Simulation summary

LDA run on Ba2 Na1 O5 Ta1 (space group Immm) (remark: doubtful: it includes the strain energy of another functional's geometry) finished: formation energy = -2.87 eV per atom